hybrid DFT (HSE06) gives Bi on the Te site (site 3 of 5) in Pb4Sn2STe5 (P3m1, #156) (1 in 20) (remark: doubtful: it includes the strain energy of another functional's geometry) a substitution energy E_sub of 1.6 eV.
DFT (r2SCAN) gives As on the Sb site (site 3 of 4) in In5Al2Sb7 (Imm2, #44) (1 in 14) a substitution energy E_sub of -0.3 eV.
DFT (LDA) predicts that Ba on the Nb site in rock-salt niobium carbide (1 in 16) (remark: doubtful: it includes the strain energy of another functional's geometry) has a substitution energy E_sub of 8.5 eV.
rVV10 predicts that Cr on the W site in WMo2VTe8 (P-6m2, #187) (1 in 4) has a substitution energy E_sub of 0.1 eV.
hybrid DFT (HSE06) gives Sb on the Mg site in SrMg2H6 (P4/mmm, #123) (1 in 8) (remark: doubtful: it includes the strain energy of another functional's geometry) a substitution energy E_sub of 3.7 eV.
hybrid DFT (HSE06) predicts that Li on the Pd site (next to 3 Cd and 6 La) in LaPdCd (P31m, #157) (1 in 9) (remark: doubtful: it includes the strain energy of another functional's geometry) has a substitution energy E_sub of 2.1 eV.
SevenNet-0 (machine-learned potential) predicts that O on the N site in Sr4N2HBr (R-3m, #166) (1 in 8) has a substitution energy E_sub of -4.1 eV.
hybrid DFT (HSE06) predicts that N on the O site (site 4 of 4) in MgO8Cl2 (P2_1/c, #14) (1 in 32) (remark: doubtful: it includes the strain energy of another functional's geometry) has a substitution energy E_sub of 4.6 eV.
hybrid DFT (HSE06) predicts that B on the Si site (site 2 of 8) in SnGe2Si4 (C2, #5) (1 in 16) has a substitution energy E_sub of 1.2 eV.
DFT (r2SCAN) predicts that As on the Bi site (site 3 of 4) in MgBi4O8 (P1, #1) (1 in 8) has a substitution energy E_sub of -2.6 eV.
DFT (LDA) gives substitutional Ag in silicon-III (1 in 64) (remark: doubtful: it includes the strain energy of another functional's geometry) a substitution energy E_sub of 1.1 eV.
hybrid DFT (HSE06) gives N substituting for O (next to 2 Ti) in Sr3ScTi2O9 (P-3m1) (1 in 18) (remark: doubtful: the cell isn't fully relaxed) a substitution energy E_sub of 4.6 eV.
PET-OMat-S (machine-learned potential) gives Sb on the Pd site in B2 PdIn (1 in 16) a substitution energy E_sub of 2.3 eV.
hybrid DFT (HSE06) gives Li substituting for Ti (next to 9 Pd and 5 Ti) in Ti3Pd5 (P4/mmm) (1 in 12) a substitution energy E_sub of 0.6 eV.
DFT-PBEsol gives Ru on the Fe site (next to 6 Fe, 5 Mn and 3 Ni) in Mn3Fe3Ni (R3m, #160) (1 in 12) (remark: doubtful) a substitution energy E_sub of 0.2 eV.
mBEEF predicts that Pb on the Bi site in Pd5BiSe (P4/mmm, #123) (1 in 4) (remark: doubtful: it includes the strain energy of another functional's geometry) has a substitution energy E_sub of -0.1 eV.
DFT (LDA) predicts that Zr on the Sc site in Sc2NbSi2 (P4/mbm, #127) (1 in 12) (remark: doubtful: it includes the strain energy of another functional's geometry) has a substitution energy E_sub of -0.4 eV.
optB88-vdW gives Zr on the Nb site (next to 12 Cr, 3 Nb and 1 W) in Nb3WCr8 (P3m1, #156) (1 in 9) (remark: doubtful: it includes the strain energy of another functional's geometry) a substitution energy E_sub of -0.1 eV.
DFT-PBEsol predicts that S on the Se site (next to 4 Cr) in MgCr5Se8 (I-4m2, #119) (1 in 16) has a substitution energy E_sub of -0.3 eV.
PET-MAD-S 1.6 (machine-learned potential) gives Pd substituting for Ir in ZrIr2Zn (Fm-3m) (1 in 16) a substitution energy E_sub of 0.0 eV.
DFT (r2SCAN) gives Bi on the Te site (site 1 of 3) in Sr6SeTe5 (C2/m, #12) (1 in 15) a substitution energy E_sub of 2.9 eV.
DFT-PBEsol gives Cd on the Ag site (site 1 of 3) in Pt3Ag5 (R-3m, #166) (1 in 20) a substitution energy E_sub of -0.6 eV.
MS1 predicts that Zn on the Ga site (site 3 of 4) in In3Ga4PAs6 (Cm, #8) (1 in 12) (remark: doubtful: it includes the strain energy of another functional's geometry) has a substitution energy E_sub of 0.8 eV.
r2SCAN+rVV10 gives Ru substituting for Au in Nb3Au2 (I4/mmm) (1 in 10) a substitution energy E_sub of 0.5 eV.
DFT (r2SCAN) predicts that Zr on the Hf site in HfMoGe (P31m, #157) (1 in 9) has a substitution energy E_sub of -0.1 eV.
DFT (r2SCAN) gives Ti on the Mn site in CrMn2Si (Fm-3m, #225) (1 in 16) a substitution energy E_sub of 0.4 eV.
r2SCAN+SOC predicts that In on the Sn site in Cu2Sn (P4/nmm, #129) (1 in 8) (remark: doubtful: it includes the strain energy of another functional's geometry) has a substitution energy E_sub of 0.0 eV.
r2SCAN+SOC gives Cd on the Ir site in CuAu-type NbIr (1 in 16) (remark: doubtful: it includes the strain energy of another functional's geometry) a substitution energy E_sub of 1.5 eV.
DFT-PBEsol gives substitutional As in hexagonal close-packed ruthenium (1 in 36) a substitution energy E_sub of 0.7 eV.
DFT (r2SCAN) gives Sc on the Pb site in pyrite-type lead dioxide (1 in 8) a substitution energy E_sub of -5.2 eV.
MACE-MPA-0 (machine-learned potential) predicts that Re on the Mo site in TiMoSi (Pnma, #62) (1 in 8) has a substitution energy E_sub of 0.0 eV.
DFT (r2SCAN) predicts that Sb on the Ta site in tantalum arsenide (I4_1md, #109) (1 in 18) has a substitution energy E_sub of 4.5 eV.